rev-vdW-DF2 gives CH4 on the mixed aluminum/rhodium-terminated RhAl (110) surface an intra-adsorbate C–H bond length of 1.10 Å.